Computed values

crystal	space group	system	functional	remark	result	experimental value
fluorite-type CoSi2	Fm-3m	-	GGA-PBEsol	-	total EPC strength λ 0.377; electronic MFP λ_e (T = 300 K) 10.82 nm	-
B2 ZrRu	Pm-3m	-	GGA-PBEsol	-	total EPC strength λ 0.171; electronic MFP λ_e (T = 300 K) 31.54 nm	-
fluorite-type PtGa2	Fm-3m	-	GGA-PBEsol	doubtful	total EPC strength λ 0.646	-
TaW7	Im-3m	-	r2SCAN meta-GGA	doubtful	total EPC strength λ 0.200	-
B2 RuSi	-	-	GGA-PBEsol	-	total EPC strength λ 0.152; electronic MFP λ_e (T = 300 K) 42.52 nm	-
B2 RhAl	Pm-3m	at 4.5 gigapascals	GGA-PBEsol	-	total EPC strength λ 0.112; electronic MFP λ_e (T = 300 K) 59.88 nm	-
AlB2-type ScB2	P6/mmm	+3% shear strain between [11-20] and [0001]	GGA-PBEsol	-	total EPC strength λ 0.305; electronic MFP λ_e (T = 300 K) 13.66 nm	-
B2 RuGa	-	-	r2SCAN meta-GGA	-	total EPC strength λ 0.508; electronic MFP λ_e (T = 300 K) 5.897 nm	-
RuTi	Pm-3m	with the lattice vectors of RuAl	GGA-PBEsol	-	total EPC strength λ 0.140; electronic MFP λ_e (T = 300 K) 37.17 nm	-
fluorite-type PtIn2	-	-	GGA-PBEsol	-	total EPC strength λ 0.312; electronic MFP λ_e (T = 300 K) 17.69 nm	-
face-centered cubic Ir	-	at 10 gigapascals	GGA-PBEsol	-	total EPC strength λ 0.370; electronic MFP λ_e (T = 300 K) 10.18 nm	Ir (fcc, Fm-3m) at ambient pressure: electron–phonon coupling constant = 0.35
bcc Na	-	(110) plane strained biaxially by -0.5%	GGA-PBEsol	-	total EPC strength λ 0.180; electronic MFP λ_e (T = 300 K) 39.49 nm	unstrained Na (Im-3m): electron–phonon coupling constant = 0.16 (empirical, from tunnelling, Tc and specific heat)